LaPtGe (space group I41md), (110) surface, 7.6 Å film by WC (remark: doubtful: it includes the strain energy of another functional's geometry) => surface energy 1.14 J/m^2